[DFT (r2SCAN)] indium in silicon (001) strained by −1% and exposed to chlorine at Δμ = −0.56 eV: specific surface energy = 0.990 J/m^2, chemical potential at which the surface clears = -0.983 eV, distance to the nearest phase transition = 0.42 eV